Relaxed structures from a DFT study of Tc on Sn's site in SnO2 (P42/mnm)

They can include metastable forms and reference structures, such as a clean host or a free molecule. Learned potentials proposed many of the starting structures, and made any amorphous part.

A periodic cell (O80Sn39Tc, net moment 3 μB), relaxed in HSE06:
120
Lattice="9.5191 -4.7596 -6.4013 -4.7596 -9.5191 6.4013 -9.5191 4.7596 -6.4013" pbc="T T T"
O 0.904 -0.905 -11.24
O 1.446 -3.293 -9.607
O -1.456 -1.454 -9.602
Sn 0 0 -9.611
O -3.289 1.451 -9.606
O -3.838 -5.683 -8
O -0.927 -3.84 -8.001
O 3.834 -3.836 -8.004
Sn -2.383 -2.378 -8.002
Sn 2.374 -2.38 -8.003
O -3.84 -0.919 -8
O 0.92 -0.921 -8.005
O -5.683 0.929 -8.005
O -3.327 -8.087 -6.401
O -1.467 -6.231 -6.401
O 3.301 -6.217 -6.401
Sn -4.76 -4.759 -6.401
Sn -0.007 -4.764 -6.401
Sn 4.757 -4.756 -6.401
O -3.303 -3.3 -6.401
O 1.453 -3.303 -6.401
O 6.211 -3.296 -6.401
O -6.22 -1.455 -6.401
O -1.459 -1.458 -6.401
Sn -4.764 0.008 -6.401
Sn 0 0 -6.401
O -8.057 1.45 -6.401
O -3.299 1.46 -6.401
O -5.663 -8.615 -4.839
O -0.924 -8.603 -4.803
O 3.84 -8.598 -4.801
Sn -2.391 -7.153 -4.805
Sn -7.129 -7.148 -4.806
Sn 2.38 -7.139 -4.801
Sn 7.15 -7.126 -4.805
O -3.838 -5.683 -4.803
O 0.92 -5.681 -4.801
O 5.683 -5.676 -4.803
O -5.678 -3.835 -4.799
O -0.927 -3.84 -4.802
O 3.834 -3.836 -4.799
Sn -7.139 -2.38 -4.801
Sn -2.383 -2.378 -4.801
Sn 2.374 -2.38 -4.8
O -8.601 -0.924 -4.799
O -3.84 -0.919 -4.802
O 0.92 -0.921 -4.798
O -5.683 0.929 -4.798
Sn -7.15 2.388 -4.806
O -1.47 -10.971 -3.205
Sn 0 -9.522 -3.2
Sn 4.765 -9.517 -3.201
O -3.304 -8.065 -3.2
O 1.459 -8.062 -3.201
O 6.221 -8.056 -3.205
O -6.206 -6.227 -3.206
O -1.462 -6.223 -3.205
O 3.301 -6.216 -3.201
Sn -9.519 -4.762 -3.201
Sn -4.754 -4.758 -3.201
Sn -0.006 -4.762 -3.201
Sn 4.759 -4.757 -3.2
O -8.06 -3.303 -3.2
O -3.298 -3.296 -3.196
O 1.446 -3.293 -3.196
O -10.981 -1.464 -3.196
O -6.218 -1.457 -3.2
O -1.456 -1.454 -3.201
Sn -9.525 -0.002 -3.2
Sn -4.76 0.003 -3.201
Sn 0 0 -3.192
O -3.289 1.451 -3.197
Sn 2.39 -11.907 -1.595
O 0.924 -10.448 -1.603
O -5.679 -8.598 -1.604
O -0.919 -8.6 -1.599
O 3.841 -8.595 -1.602
Sn -7.134 -7.139 -1.601
Sn -2.377 -7.141 -1.601
Sn 2.38 -7.139 -1.601
O -8.594 -5.683 -1.603
O -3.833 -5.679 -1.599
O 0.918 -5.684 -1.602
O -10.443 -3.844 -1.599
O -5.679 -3.838 -1.6
O -0.922 -3.836 -1.599
Sn -11.91 -2.394 -1.596
Sn -7.139 -2.38 -1.6
Sn -2.369 -2.366 -1.596
Sn 2.37 -2.372 -1.595
O -8.6 -0.922 -1.6
O -3.836 -0.916 -1.599
O 0.904 -0.905 -1.562
O -1.461 -10.979 0
O 3.298 -10.97 0
Sn 0.005 -9.527 0
O -3.301 -8.062 0
O 1.461 -8.065 0
O -10.971 -6.223 0
O -6.212 -6.217 0
O -1.457 -6.219 0
Sn -9.517 -4.763 0
Sn -4.753 -4.755 0
Sn 0 -4.761 0
O -8.061 -3.302 0
O -3.293 -3.289 0
O -1.432 -1.432 0
Tc 0 0 0
O 0.924 -10.448 1.603
O -5.679 -8.598 1.604
O -0.919 -8.6 1.599
Sn -7.134 -7.139 1.601
Sn -2.377 -7.141 1.601
O -8.593 -5.683 1.603
O -3.833 -5.679 1.599
O -0.922 -3.836 1.598
O -1.47 -10.97 3.204
O -3.304 -8.065 3.2
O -6.206 -6.227 3.205
O -5.663 -8.615 4.839

A periodic cell (O80Sn39Tc, charge +1, net moment 2 μB), relaxed in HSE06:
120
Lattice="9.5191 -4.7596 -6.4013 -4.7596 -9.5191 6.4013 -9.5191 4.7596 -6.4013" pbc="T T T"
O 0.882 -0.882 -11.323
O 1.436 -3.273 -9.622
O -1.442 -1.454 -9.612
O -3.283 1.447 -9.608
O -3.845 -5.704 -7.99
O -0.928 -3.845 -8.001
O 3.838 -3.835 -8.012
Sn -2.376 -2.38 -7.998
Sn 2.373 -2.376 -8.008
O -3.828 -0.922 -8.004
O 0.915 -0.916 -8.017
O -5.672 0.922 -8.003
O -3.382 -8.139 -6.401
O -1.488 -6.245 -6.402
O 3.302 -6.217 -6.402
Sn -4.763 -4.752 -6.4
Sn -0.004 -4.765 -6.403
Sn 4.75 -4.754 -6.402
O -3.3 -3.304 -6.402
O 1.455 -3.303 -6.407
O 6.209 -3.295 -6.401
O -6.216 -1.459 -6.401
O -1.453 -1.46 -6.401
Sn -4.752 -0.005 -6.402
Sn 0 0 -6.401
O -8.052 1.449 -6.402
O -3.296 1.457 -6.396
O -5.663 -8.616 -4.862
O -0.947 -8.605 -4.815
O 3.847 -8.596 -4.798
Sn -7.145 -7.133 -4.805
Sn -2.389 -7.139 -4.793
Sn 2.381 -7.139 -4.801
Sn 7.14 -7.132 -4.792
O -3.847 -5.696 -4.807
O 0.913 -5.685 -4.804
O 5.698 -5.672 -4.81
O -5.679 -3.838 -4.797
O -0.927 -3.845 -4.804
O 3.839 -3.838 -4.797
Sn -7.14 -2.38 -4.8
Sn -2.377 -2.381 -4.804
Sn 2.38 -2.383 -4.805
O -8.6 -0.919 -4.797
O -3.828 -0.924 -4.798
O 0.925 -0.925 -4.801
O -5.665 0.919 -4.795
Sn -7.122 2.363 -4.816
O -1.491 -10.956 -3.221
Sn -4.775 -9.503 -3.202
Sn -0.012 -9.51 -3.205
Sn 4.765 -9.522 -3.197
O -3.311 -8.071 -3.211
O 1.453 -8.059 -3.204
O 6.226 -8.061 -3.197
O -6.205 -6.232 -3.206
O -1.467 -6.218 -3.199
O 3.304 -6.218 -3.202
Sn -9.525 -4.757 -3.201
Sn -4.759 -4.759 -3.2
Sn -0.001 -4.76 -3.201
Sn 4.765 -4.762 -3.201
O -8.064 -3.301 -3.199
O -3.293 -3.301 -3.202
O 1.446 -3.287 -3.195
O -10.986 -1.458 -3.204
O -6.213 -1.46 -3.198
O -1.449 -1.448 -3.191
Sn -9.525 0.003 -3.205
Sn -4.748 -0.009 -3.197
Sn 0.016 -0.016 -3.2
O -3.269 1.437 -3.181
Sn 2.363 -11.882 -1.586
O 0.905 -10.438 -1.606
O -5.684 -8.594 -1.6
O -0.932 -8.595 -1.603
O 3.84 -8.6 -1.604
Sn -7.14 -7.136 -1.597
Sn -2.383 -7.138 -1.597
Sn 2.38 -7.139 -1.601
O -8.598 -5.681 -1.605
O -3.833 -5.674 -1.598
O 0.919 -5.681 -1.604
O -10.457 -3.847 -1.592
O -5.673 -3.834 -1.597
O -0.913 -3.823 -1.594
Sn -11.9 -2.388 -1.61
Sn -7.141 -2.38 -1.601
Sn -2.37 -2.38 -1.609
Sn 2.385 -2.386 -1.597
O -8.606 -0.923 -1.603
O -3.813 -0.914 -1.586
O 0.904 -0.903 -1.539
O -1.464 -10.977 -0.006
O 3.292 -10.968 0
Sn -0.008 -9.514 0
O -3.307 -8.06 0
O 1.456 -8.061 0
O -10.969 -6.225 0
O -6.215 -6.216 0.006
O -1.46 -6.215 0
Sn -9.51 -4.765 0.001
Sn -4.756 -4.754 0.002
Sn 0.003 -4.767 -0.001
O -8.061 -3.302 0.001
O -3.272 -3.274 0.001
O -1.378 -1.38 0
Tc 0 0 0
O 0.912 -10.441 1.602
O -5.674 -8.603 1.615
O -0.932 -8.597 1.603
Sn -7.133 -7.143 1.607
Sn -2.383 -7.139 1.597
O -8.598 -5.684 1.611
O -3.832 -5.674 1.6
O -0.915 -3.815 1.588
O -1.477 -10.966 3.207
O -3.318 -8.065 3.21
O -6.196 -6.246 3.22
O -5.642 -8.637 4.922

A periodic cell (O80Sn39Tc, charge +2, net moment 1 μB), relaxed in HSE06:
120
Lattice="9.5191 -4.7596 -6.4013 -4.7596 -9.5191 6.4013 -9.5191 4.7596 -6.4013" pbc="T T T"
O 0.879 -0.877 -11.333
O 1.44 -3.267 -9.621
O -1.438 -1.45 -9.625
Sn 0 0 -9.59
O -3.265 1.433 -9.624
O -3.852 -5.716 -7.987
O -0.924 -3.847 -8.001
O 3.845 -3.837 -8.013
Sn -2.371 -2.384 -7.994
Sn 2.383 -2.378 -8.004
O -3.816 -0.928 -8.008
O 0.921 -0.92 -8.01
O -5.654 0.912 -8.005
O -3.427 -8.182 -6.401
O -1.5 -6.251 -6.401
O 3.303 -6.218 -6.401
Sn 0.005 -4.761 -6.401
Sn 4.746 -4.755 -6.401
Sn -4.765 -4.75 -6.401
O -3.296 -3.309 -6.401
O 1.462 -3.301 -6.401
O 6.211 -3.298 -6.401
O -6.21 -1.464 -6.401
O -1.447 -1.462 -6.401
Sn -4.739 -0.019 -6.401
Sn 0 0 -6.401
O -8.05 1.454 -6.401
O -3.295 1.454 -6.401
O -5.639 -8.642 -4.932
O -0.958 -8.604 -4.82
O 3.85 -8.595 -4.801
Sn 7.128 -7.157 -4.776
Sn -7.173 -7.11 -4.813
Sn -2.369 -7.122 -4.776
Sn 2.38 -7.139 -4.8
O -3.852 -5.716 -4.816
O 0.91 -5.684 -4.801
O 5.718 -5.676 -4.82
O -5.683 -3.847 -4.797
O -0.924 -3.847 -4.802
O 3.845 -3.837 -4.79
Sn -7.139 -2.38 -4.8
Sn -2.371 -2.384 -4.809
Sn 2.383 -2.378 -4.799
O -8.596 -0.913 -4.797
O -3.816 -0.928 -4.794
O 0.921 -0.92 -4.792
O -5.654 0.912 -4.798
Sn -7.105 2.35 -4.813
O -1.494 -10.953 -3.222
Sn -0.016 -9.505 -3.205
Sn 4.755 -9.527 -3.197
O -3.321 -8.07 -3.224
O 1.45 -8.057 -3.204
O 6.227 -8.071 -3.187
O -6.2 -6.252 -3.22
O -1.467 -6.208 -3.187
O 3.31 -6.222 -3.204
Sn -4.764 -4.767 -3.205
Sn 0.004 -4.752 -3.197
Sn 4.776 -4.774 -3.205
Sn -9.535 -4.745 -3.196
O -8.07 -3.297 -3.197
O -3.292 -3.311 -3.215
O 1.44 -3.267 -3.182
O -6.209 -1.463 -3.197
O -10.987 -1.449 -3.214
O -1.438 -1.45 -3.178
Sn -9.515 0.008 -3.205
Sn -4.744 -0.015 -3.196
Sn 0 0 -3.213
O -3.265 1.433 -3.179
Sn 2.346 -11.869 -1.588
O 0.894 -10.431 -1.604
O -5.681 -8.599 -1.609
O -0.943 -8.591 -1.607
O 3.836 -8.607 -1.604
Sn -7.142 -7.141 -1.603
Sn -2.389 -7.135 -1.593
Sn 2.38 -7.14 -1.602
O -8.604 -5.682 -1.611
O -3.835 -5.673 -1.6
O 0.923 -5.672 -1.604
O -10.477 -3.844 -1.581
O -5.669 -3.835 -1.601
O -0.907 -3.804 -1.586
Sn -11.888 -2.362 -1.625
Sn -7.139 -2.38 -1.601
Sn -2.391 -2.398 -1.625
Sn 2.414 -2.409 -1.588
O -8.609 -0.925 -1.601
O -3.801 -0.916 -1.581
O 0.88 -0.877 -1.47
O -1.465 -10.973 0
O 3.29 -10.973 0
Sn -0.02 -9.5 0
O -3.313 -8.057 0
O 1.45 -8.055 0
O -10.971 -6.222 0
O -6.221 -6.218 0
O -1.463 -6.21 0
Sn -9.505 -4.765 0
Sn -4.765 -4.758 0
Sn 0.006 -4.769 0
O -8.062 -3.302 0
O -3.26 -3.269 0
O -1.332 -1.337 0
Tc 0 0 0
O 0.894 -10.431 1.604
O -5.681 -8.599 1.609
O -0.943 -8.591 1.607
Sn -7.142 -7.141 1.602
Sn -2.389 -7.135 1.592
O -8.604 -5.682 1.611
O -3.835 -5.673 1.6
O -0.907 -3.804 1.586
O -1.494 -10.952 3.222
O -3.321 -8.07 3.224
O -6.2 -6.252 3.22
O -5.639 -8.643 4.931

A periodic cell (O80Sn39Tc, charge +1, net moment 2 μB), relaxed in HSE06:
120
Lattice="9.5191 -4.7596 -6.4013 -4.7596 -9.5191 6.4013 -9.5191 4.7596 -6.4013" pbc="T T T"
O 0.904 -0.903 -11.264
O 1.446 -3.287 -9.608
O -1.449 -1.448 -9.613
Sn 0.016 -0.016 -9.604
O -3.268 1.437 -9.623
O -3.847 -5.696 -7.997
O -0.926 -3.845 -8
O 3.839 -3.838 -8.007
Sn -2.376 -2.382 -7.999
Sn 2.381 -2.384 -7.999
O -3.828 -0.924 -8.005
O 0.925 -0.926 -8.002
O -5.664 0.919 -8.009
O -3.381 -8.139 -6.402
O -1.487 -6.246 -6.402
O 3.302 -6.217 -6.401
Sn -4.763 -4.753 -6.403
Sn -0.004 -4.766 -6.4
Sn 4.751 -4.754 -6.401
O -3.299 -3.304 -6.402
O 1.455 -3.303 -6.396
O 6.21 -3.295 -6.402
O -6.215 -1.459 -6.403
O -1.452 -1.46 -6.403
Sn -4.751 -0.005 -6.402
Sn 0 0 -6.402
O -8.052 1.449 -6.402
O -3.295 1.457 -6.408
O -5.641 -8.638 -4.923
O -0.938 -8.606 -4.811
O 3.847 -8.594 -4.806
Sn -7.156 -7.122 -4.817
Sn -2.381 -7.148 -4.793
Sn 2.379 -7.14 -4.802
Sn 7.149 -7.14 -4.794
O -3.844 -5.704 -4.814
O 0.913 -5.682 -4.799
O 5.707 -5.674 -4.816
O -5.679 -3.841 -4.799
O -0.927 -3.845 -4.802
O 3.838 -3.835 -4.792
Sn -7.139 -2.38 -4.801
Sn -2.376 -2.38 -4.806
Sn 2.373 -2.376 -4.795
O -8.599 -0.922 -4.798
O -3.828 -0.922 -4.799
O 0.915 -0.916 -4.787
O -5.671 0.922 -4.801
Sn -7.133 2.374 -4.806
O -1.476 -10.967 -3.208
Sn -0.005 -9.517 -3.202
Sn 4.761 -9.519 -3.202
O -3.317 -8.065 -3.211
O 1.455 -8.061 -3.203
O 6.227 -8.061 -3.2
O -6.196 -6.246 -3.222
O -1.467 -6.218 -3.198
O 3.307 -6.22 -3.205
Sn -9.53 -4.75 -3.198
Sn -4.753 -4.763 -3.206
Sn -0.005 -4.757 -3.198
Sn 4.771 -4.769 -3.206
O -8.065 -3.3 -3.199
O -3.292 -3.302 -3.205
O 1.437 -3.274 -3.182
O -10.985 -1.459 -3.203
O -6.214 -1.459 -3.2
O -1.442 -1.454 -3.192
Sn -9.519 -0.001 -3.201
Sn -4.754 -0.002 -3.202
O -3.282 1.447 -3.196
Sn 2.374 -11.893 -1.598
O 0.913 -10.441 -1.602
O -5.674 -8.604 -1.617
O -0.931 -8.597 -1.604
O 3.841 -8.598 -1.605
Sn -7.132 -7.143 -1.608
Sn -2.383 -7.139 -1.598
Sn 2.38 -7.14 -1.602
O -8.597 -5.684 -1.612
O -3.832 -5.675 -1.601
O 0.92 -5.679 -1.605
O -10.466 -3.845 -1.587
O -5.672 -3.837 -1.604
O -0.914 -3.816 -1.589
Sn -11.908 -2.38 -1.61
Sn -7.137 -2.38 -1.602
Sn -2.378 -2.372 -1.61
Sn 2.397 -2.397 -1.587
O -8.605 -0.926 -1.598
O -3.821 -0.913 -1.593
O 0.883 -0.882 -1.48
O -1.464 -10.977 0.005
O 3.293 -10.969 -0.001
Sn -0.008 -9.515 -0.001
O -3.306 -8.06 -0.001
O 1.457 -8.061 -0.001
O -10.968 -6.225 -0.001
O -6.214 -6.216 -0.007
O -1.46 -6.215 -0.001
Sn -9.509 -4.766 -0.002
Sn -4.755 -4.754 -0.003
Sn 0.004 -4.767 0
O -8.061 -3.303 -0.002
O -3.272 -3.274 -0.002
O -1.377 -1.381 -0.001
Tc 0 0 -0.001
O 0.905 -10.439 1.606
O -5.684 -8.594 1.599
O -0.931 -8.596 1.602
Sn -7.139 -7.136 1.596
Sn -2.382 -7.138 1.596
O -8.598 -5.681 1.604
O -3.832 -5.674 1.597
O -0.912 -3.824 1.593
O -1.491 -10.956 3.22
Sn -4.775 -9.503 3.201
O -3.31 -8.072 3.21
O -6.205 -6.233 3.205
O -5.663 -8.616 4.86

A periodic cell (O80Sn39Tc, charge +1, net moment 2 μB), relaxed in HSE06:
120
Lattice="9.5191 -4.7596 -6.4013 -4.7596 -9.5191 6.4013 -9.5191 4.7596 -6.4013" pbc="T T T"
O 0.904 -0.903 -11.264
O 1.446 -3.287 -9.608
O -1.449 -1.448 -9.613
Sn 0.016 -0.016 -9.604
O -3.268 1.437 -9.623
O -3.846 -5.696 -7.997
O -0.926 -3.845 -8
O 3.839 -3.838 -8.007
Sn -2.377 -2.381 -7.999
Sn 2.381 -2.384 -7.999
O -3.828 -0.924 -8.005
O 0.925 -0.926 -8.002
O -5.664 0.919 -8.009
O -3.381 -8.139 -6.402
O -1.487 -6.246 -6.402
O 3.302 -6.217 -6.401
Sn -4.763 -4.753 -6.403
Sn -0.004 -4.766 -6.4
Sn 4.751 -4.754 -6.401
O -3.299 -3.304 -6.402
O 1.455 -3.303 -6.396
O 6.209 -3.295 -6.402
O -6.215 -1.459 -6.403
O -1.452 -1.46 -6.403
Sn -4.751 -0.005 -6.402
Sn 0 0 -6.402
O -8.052 1.449 -6.402
O -3.295 1.457 -6.408
O -5.642 -8.638 -4.923
O -0.938 -8.606 -4.811
O 3.847 -8.594 -4.805
Sn -7.156 -7.122 -4.817
Sn -2.381 -7.148 -4.793
Sn 2.379 -7.14 -4.802
Sn 7.149 -7.14 -4.794
O -3.844 -5.704 -4.814
O 0.913 -5.682 -4.799
O 5.707 -5.674 -4.816
O -5.679 -3.841 -4.798
O -0.927 -3.845 -4.802
O 3.838 -3.835 -4.792
Sn -7.139 -2.38 -4.801
Sn -2.376 -2.38 -4.806
Sn 2.373 -2.376 -4.795
O -8.599 -0.922 -4.798
O -3.828 -0.922 -4.799
O 0.915 -0.916 -4.787
O -5.671 0.922 -4.801
Sn -7.133 2.374 -4.806
O -1.476 -10.967 -3.208
Sn -0.005 -9.517 -3.202
Sn 4.761 -9.519 -3.202
O -3.317 -8.065 -3.211
O 1.455 -8.061 -3.203
O 6.227 -8.061 -3.2
O -6.196 -6.246 -3.221
O -1.467 -6.218 -3.198
O 3.307 -6.22 -3.205
Sn -9.53 -4.75 -3.198
Sn -4.753 -4.763 -3.206
Sn -0.005 -4.757 -3.198
Sn 4.771 -4.769 -3.206
O -8.065 -3.3 -3.199
O -3.292 -3.302 -3.205
O 1.437 -3.274 -3.182
O -10.985 -1.459 -3.203
O -6.214 -1.459 -3.2
O -1.442 -1.454 -3.192
Sn -9.519 -0.001 -3.201
Sn -4.754 -0.002 -3.202
O -3.282 1.447 -3.196
Sn 2.374 -11.893 -1.598
O 0.913 -10.441 -1.602
O -5.674 -8.604 -1.616
O -0.931 -8.597 -1.604
O 3.841 -8.598 -1.605
Sn -7.132 -7.143 -1.608
Sn -2.383 -7.139 -1.598
Sn 2.38 -7.14 -1.602
O -8.597 -5.684 -1.612
O -3.832 -5.675 -1.601
O 0.92 -5.679 -1.605
O -10.465 -3.845 -1.587
O -5.672 -3.837 -1.604
O -0.914 -3.816 -1.589
Sn -11.908 -2.38 -1.61
Sn -7.137 -2.38 -1.602
Sn -2.378 -2.372 -1.61
Sn 2.397 -2.397 -1.587
O -8.605 -0.926 -1.598
O -3.821 -0.913 -1.593
O 0.883 -0.882 -1.48
O -1.464 -10.977 0.005
O 3.293 -10.969 -0.001
Sn -0.008 -9.515 -0.001
O -3.306 -8.06 -0.001
O 1.457 -8.061 -0.001
O -10.968 -6.225 -0.001
O -6.214 -6.216 -0.007
O -1.459 -6.215 -0.001
Sn -9.509 -4.766 -0.002
Sn -4.755 -4.754 -0.003
Sn 0.004 -4.767 0
O -8.061 -3.303 -0.002
O -3.272 -3.274 -0.002
O -1.377 -1.381 -0.001
Tc 0 0 -0.001
O 0.905 -10.438 1.606
O -5.684 -8.594 1.599
O -0.931 -8.595 1.602
Sn -7.139 -7.136 1.596
Sn -2.382 -7.138 1.596
O -8.598 -5.681 1.604
O -3.832 -5.674 1.597
O -0.912 -3.824 1.593
O -1.491 -10.956 3.22
Sn -4.775 -9.503 3.201
O -3.31 -8.072 3.21
O -6.205 -6.233 3.205
O -5.663 -8.616 4.861
